Simulation summary

Task: estimate the DFT-r2SCAN result for tetragonal CaPd₄As₂ (P4₂/mnm).
Answer: absorption of a small sphere in water (400 to 700 nm) 25 μm²/μm³ and absorption of a small sphere in water (700 to 1350 nm) 5.5 μm²/μm³

Task: estimate the r2SCAN+rVV10 result for rhombohedral CsRb₂RuCl₆ (R-3m).
Answer: mean Bader basin volume (Cs) 37.4 Å³, mean Bader basin volume (Rb) 27.5 Å³, mean Bader basin volume (Ru) 13.4 Å³ and mean Bader basin volume (Cl) 30.5 Å³

Task: estimate the r2SCAN+rVV10 result for orthorhombic In₂Bi (Fmmm).
Answer: permittivity at 633 nm (ε1) -33 and permittivity at 633 nm (ε2) 38

Q: What does DFT-r2SCAN give for LaAu12Al6 (R-3m)?
A: The colour CIELAB (L*) is 88, the colour CIELAB (a*) is -1, the colour CIELAB (b*) is 4 and the colour CIELAB (C*) is 4.

Task: estimate the DFT-r2SCAN result for rhombohedral Zr₄Ru₂Rh (R-3m).
Answer: plasma frequency 4.29 eV, rms Fermi velocity 5.32 ×10⁵ m/s, resistivity times mean free path 15.6 ×10⁻¹⁶ Ω m², lowest plasma frequency 4.27 eV, highest plasma frequency 4.30 eV and resistivity times mean free path along best axis 15.6 ×10⁻¹⁶ Ω m²

Q: What does DFT-r2SCAN give for tetragonal Ti₄GeBi₂ (I4/mcm)?
A: The electrons per atom (filled shells, Ti 3d) is 3.0, the band centre from the Fermi level (filled shells, Ti 3d) is -1.44 eV, the electrons per atom (filled shells, Ge 4s) is 1.3, the band centre from the Fermi level (filled shells, Ge 4s) is -9.60 eV, the electrons per atom (filled shells, Ge 4p) is 3.1 and the band centre from the Fermi level (filled shells, Ge 4p) is -3.78 eV.

Q: What does r2SCAN+rVV10 give for triclinic PdNF (P-1)?
A: The interband ε2 (0.5 eV) is 6.1, the interband ε2 (0.75 eV) is 4.8, the interband ε2 (1 eV) is 4.9, the interband ε2 (1.25 eV) is 2.5, the interband ε2 (1.5 eV) is 1.9 and the interband ε2 (2 eV) is 1.8.

Q: What does DFT-r2SCAN give for tetragonal Ba₂Mg₄GaGe₃ (P-4m2)?
A: The mean Bader basin volume (Ba) is 28.4 Å³, the mean Bader basin volume (Mg) is 7.8 Å³, the mean Bader basin volume (Ga) is 33.3 Å³ and the mean Bader basin volume (Ge) is 42.8 Å³.

Q: What does r2SCAN+rVV10 shifted to the HSE06 gap give for monoclinic C₄H₇N₃O₅S (Cc)?
A: The refractive index at long wavelengths is 1.69, the electronic permittivity is 2.87, the refractive index at 589 nm is 1.73, the birefringence at long wavelengths is 0.365, the birefringence at 589 nm is 0.412 and the Abbe number is 28.

Task: estimate the DFT-r2SCAN result for monoclinic Y₂Cu₂In₃ (C2/m).
Answer: permittivity at 633 nm (ε1) -6.3 and permittivity at 633 nm (ε2) 19

Task: estimate the r2SCAN+rVV10 result for triclinic C₂H₁₂Cl₂N₈O₁₀Sr (P-1).
Answer: electron mass (at 17° from the normal to the bc plane) 0.68 m_e, electron mass (at 19° from [011]) 0.81 m_e and electron mass (at 12° from [01−1]) 0.86 m_e

Task: estimate the DFT-r2SCAN result for monoclinic CuZnSe₂ (Cm).
Answer: volume 21.4 Å³/atom

Q: What does r2SCAN+U shifted to the HSE06 gap give for Ca3Fe2Zr2SiO12 (I41/acd)?
A: The refractive index at long wavelengths is 1.92, the electronic permittivity is 3.68, the refractive index at 589 nm is 1.96, the birefringence at long wavelengths is 0.007, the birefringence at 589 nm is 0.010 and the Abbe number is 31.

Task: estimate the DFT-r2SCAN result for CoPtSi4 (R-3m).
Answer: calculated band gap 0.00 eV

Q: What does DFT-r2SCAN give for tetragonal Y₂RuIr (P4/mmm)?
A: The energy of formation is -0.61 eV/atom.

Task: estimate the DFT-r2SCAN result for monoclinic Y₂AuSn (P2₁/m).
Answer: reflectance (450 nm) 39 %, reflectance (550 nm) 47 %, reflectance (633 nm) 52 % and reflectance (650 nm) 52 %

Q: What does DFT-r2SCAN give for hexagonal Zr₂CuAl₃ (P6/mmm)?
A: The energy of formation is -0.50 eV/atom.

Task: estimate the DFT-r2SCAN result for MgB2O4 (Pbcn).
Answer: quadrupole coupling size (B) 2.69 MHz and highest NQR line (B) 1.39 MHz

Task: estimate the r2SCAN+U result for monoclinic Eu₂Co₃O₈ (C2/m).
Answer: electrons per atom (filled shells, Eu 5d) 1.1, band centre from the valence band top (filled shells, Eu 5d) -3.40 eV, electrons per atom (filled shells, Eu 4f) 6.3, band centre from the valence band top (filled shells, Eu 4f) -0.66 eV, electrons per atom (filled shells, Co 3d) 7.1 and band centre from the valence band top (filled shells, Co 3d) -2.71 eV

Q: What does DFT-r2SCAN give for orthorhombic KPdBrF₂ (Cmcm)?
A: The electrons per atom (filled shells, F 2p) is 5.6 and the band centre from the Fermi level (filled shells, F 2p) is -4.30 eV.

Q: What does DFT-r2SCAN give for Ag2ZnSbS4 (I-4)?
A: The calculated band gap with spin-orbit coupling is 0.00 eV.

Q: What does r2SCAN+rVV10 give for monoclinic FeNb₂Se₆ (C2/m)?
A: The elastic constant (C11) is 41.9 GPa, the elastic constant (C12) is 11.2 GPa, the elastic constant (C13) is 15.5 GPa, the elastic constant (C22) is 138 GPa, the elastic constant (C23) is 28.7 GPa and the elastic constant (C33) is 139 GPa.

Task: estimate the DFT-r2SCAN result for Pt2GaAl3 (Pmc21).
Answer: volume 15.6 Å³/atom

Task: estimate the DFT-r2SCAN result for tetragonal ZrFeRh₄Zn₂ (P4/mmm).
Answer: states at the Fermi level per eV per atom of its element (Zr 4d) 0.20, states at the Fermi level per eV per atom of its element (Fe 3d) 0.14, states at the Fermi level per eV per atom of its element (Rh 4d) 0.13 and states at the Fermi level per eV per atom of its element (Zn 3d) 0.006